Calculated properties

formula, symmetry, system, theory, ΔE vs. the undeformed cell [meV atom⁻¹], ⟨σ∥⟩ (tension positive) [GPa]
211 MAX phase Ta2AlC, -, biaxially strained by +1.2% in the (10-10) plane, PET-OMAD-S (machine-learned potential), 4.826, 4.399
ordered In0.25Ga0.75P, "P3m1, No. 156", biaxially strained by -2.4% in the (10-10) plane, DFT-r2SCAN, 14.31, -4.548
Al2O3, R3m, +2.4% biaxial strain in the (10-10) plane, PET-MAD-S 1.6+D3(BJ) (machine-learned potential), 11.35, 8.248
15R-zinc(II) sulfide, -, biaxially strained by +1.6% in the (0001) plane, Stillinger-Weber (force field), 2.842, 1.455